## Nb2BAs (P-6m2)
r2SCAN meta-GGA results
computed energy band gap: 0.00 eV

## TlF-I (P4/nmm)
the Bethe-Salpeter equation (on r²SCAN's bands) results
lowest singlet exciton binding energy from the Bethe–Salpeter equation: 0.302 eV
first bright exciton energy above S_1: 0.000 meV
total oscillator strength density of the lowest-lying bright exciton: 5.91 per nm³

## Ga2GeS (I-42d)
HSE06 hybrid DFT results
computed direct band gap: 1.57 eV

## Rb2LiLaI6 (I4/m)
r²SCAN+rVV10 results
ρ: 4.23 g/cm3
cohesive energy E_c: 3.27 eV/atom

## TbOBr (R-3m)
r²SCAN+rVV10 results
remark: 4f moments left out
net magnetic moment μ: 0.00 μB/atom

## Mg2SnO4 (Cmmm)
HSE06 hybrid DFT results
computed energy band gap: 4.83 eV

## Mg3GaN3 (R3m)
HSE06 hybrid DFT results
net magnetic moment μ: 0.00 μB/atom

## CaCu5-type LaCu5 (P6/mmm)
r²SCAN+rVV10 results
volume per atom: 15.3 Å³ per atom

## Nb22Cd5C22 (I4/mmm)
r2SCAN meta-GGA results
net magnetic moment μ: 0.00 μB/atom

## Ni2NbBO6 (Pnma)
HSE06 hybrid DFT results
computed direct band gap: 4.39 eV

## CaAgPb (P-6m2)
r2SCAN meta-GGA results
ρ: 7.63 g/cm3
cohesive energy E_c: 3.05 eV/atom
density of states at the Fermi energy: 0.201 per eV per atom

## Cs2SiCl6 (Fm-3m)
r2SCAN meta-GGA results
E_f: -1.81 eV/atom

## Zn2Te (Fm-3m)
r²SCAN+rVV10 results
ρ: 5.79 g/cm3
E_compound − E_competing phases: 610 meV atom⁻¹
cohesive energy E_c: 1.70 eV/atom
density of states at the Fermi energy: 0.28 per eV per atom

## ZrRhGe (P-62m)
r2SCAN meta-GGA results
computed energy band gap: 0.00 eV

## RbCl3 (Pnma)
HSE06 hybrid DFT results
computed direct band gap: 4.04 eV

## CaZn(SeO3)2 (P2_1/c)
HSE06 hybrid DFT results
computed energy band gap: 5.31 eV

## UCrB4 (P6/mmm)
GGA-PBE results
volume per atom: 9.2 Å³ per atom

## Na2AgPbF5 (Cmc21)
r2SCAN meta-GGA results
net magnetic moment μ: 0.00 μB/atom

## Zn(HCO2)(OH) (Cc)
r2SCAN meta-GGA results
ρ: 3.01 g/cm3
E_compound − E_competing phases: 126 meV atom⁻¹
cohesive energy E_c: 4.30 eV/atom

## Sn2WO6 (P3)
HSE06 hybrid DFT results
computed energy band gap: 1.89 eV

## LaAcO2Te (Cmcm), start: r²SCAN
GW (G0W0@r²SCAN) results
computed energy band gap: 3.62 eV

## SrMg4Sn4 (P4/mmm)
r2SCAN meta-GGA results
E_f: -0.30 eV/atom

## Hg3SO4 (P2/c)
r²SCAN+rVV10 results
volume per atom: 18.4 Å³ per atom

## LiPdH2 (P4/mmm)
GGA-PBEsol results
net magnetic moment μ: 0.00 μB/atom